First-principles data

r²SCAN+SOC gives Zn2Cd3SeS3Te [Cm] a computed electronic band gap of 0.87 eV.
HSE06 gives Ga4Zn2InMgBa2 [C222] (-1.5% biaxial strain parallel to (001)) a mean atomic volume of 23.6 Å^3/atom.
PBEsol gives NiScF6 [R-3] (remark: doubtful; without LO-TO splitting) a maximum zone-center phonon frequency (no LO-TO splitting) of 611 cm⁻¹.
PBEsol gives Ag2Au2Mg4SrBa [Amm2] a K0 of 48 GPa.
PBEsol predicts that Ga2Y4N [I4/mmm] has a density of states within about 0.2 eV of the Fermi energy of 0.500 states/eV per atom, a Hill shear modulus of 36.00 GPa, a Hill Young's modulus EH of 93.65 GPa, an elastic stiffness coefficient c11 of 174.2 GPa, an elastic stiffness coefficient c12 of 27.65 GPa and an elastic stiffness coefficient c13 of 44.16 GPa.
PBEsol gives AgKSe [P4/nmm] (+3.6% shear deformation between [001] and [110]) (remark: without LO-TO splitting) a maximum zone-center phonon frequency (no LO-TO splitting) of 150 cm⁻¹.
MACE-MPA-0 (machine-learned potential) predicts that Ge2Sn2SSe3 [Pmm2] has a formation energy from the elements of -0.31 eV atom⁻¹.
r2SCAN predicts that NiK4P2S8 [P-1] has a lowest optical-branch frequency at the BZ center (negative for an imaginary mode) of 29.54 cm⁻¹.
r2SCAN gives SnCd2S2Te [P3m1] a ρ_calc of 4.715 g/cm3, a mean distance to the closest neighbouring atom of 2.649 Å, a lattice parameter a of 4.372 Å, a length of lattice vector c of 11.39 Å and a Sn-site bond length averaged over the 4 nearest neighbours of 2.899 Å.
rSCAN gives Ga2Al2SbAs3 [Pmm2] (-0.75% biaxial strain parallel to (001)) a computed direct gap Eg,dir of 0.985 eV.
HSE06 gives Ga3N2As [P3m1] a mean atomic volume of 14.7 Å^3/atom.
r2SCAN predicts that HgZnMg2S4 [P-42m] has a CBM effective mass of 0.21 m_0.
HSE06 gives Sn4Se3Te [Cmmm] a mean atomic volume of 28.4 Å^3/atom.
LDA gives CdPb3Se2Te2 [R3m] (remark: without LO-TO splitting) a maximum zone-center phonon frequency (no LO-TO splitting) of 190 cm⁻¹.
PBEsol gives GaRhFeZr [F-43m] (+0.75% biaxial strain parallel to (001)) a lowest optical-branch frequency at the BZ center (negative for an imaginary mode) of 186.7 cm⁻¹.
r2SCAN predicts that PtPdNa4Se4 [Cm] has a mean atomic volume of 22.5 Å^3/atom.
MACE-MPA-0 (machine-learned potential) predicts that ZnTi4 [I4/mmm] (-2.4% biaxial strain parallel to (100)) (remark: without LO-TO splitting) has a maximum zone-center phonon frequency (no LO-TO splitting) of 257 cm⁻¹.
rev-vdW-DF2 gives β-HgS a formation energy from the elements of -0.18 eV atom⁻¹. Measurements on HgS (F-43m) find a formation enthalpy of -53.6 kJ/mol, or -0.278 eV/atom (metacinnabar, 298 K).
HSEsol predicts that VZrTi2Ge2 [P-4m2] has a lowest optical-branch frequency at the BZ center (negative for an imaginary mode) of 117.2 cm⁻¹.
WC gives CdZnS2 [P-4m2] (at 1.5 GPa) a computed direct gap Eg,dir of 1.328 eV.
HSEsol gives NaK3N4F2 [Cm] a density of states within about 0.2 eV of the Fermi energy of 0.335 states/eV per atom.
r²SCAN+rVV10 predicts that Sn2HfS2Se4 [P3m1] has a mean atomic volume of 24.8 Å^3/atom.
PBEsol+SOC predicts that Ga2Mn2YC [P4/mmm] ([100] axis strained uniaxially by -3%) has a magnetic moment of 0.34 μB/atom.
PBEsol predicts that GaScY2N4 [R3m] has a formation energy from the elements of -1.44 eV atom⁻¹.